DFT results

AMSET (r2SCAN's bands fitted to HSE06's, with spin-orbit coupling) run on Ca4SbBr5 (C2/m) finished: mobility of holes at 300 K by AMSET = 11 cm²/(V s), Seebeck coefficient with 10¹⁹ holes per cm³ at 300 K by AMSET = 336 μV/K, mobility of holes at 300 K by AMSET along the second-best axis = 2 cm²/(V s), rate at which polar phonons scatter holes in the pure crystal at 300 K = 238.9 per ps, share of polar phonons in the pure crystal's scattering of holes at 300 K = 90 %, conductivity with 10¹⁹ holes per cm³ at 300 K by AMSET = 22 S/cm